Computed values

## CoGaGe in P4/nmm
HSE results
average DOS within approximately ±0.2 eV of the Fermi level: 0.246 states/eV per atom
spin polarization P close to the Fermi level: -3.54 %
largest on-site spin moment: 0.963 Bohr magnetons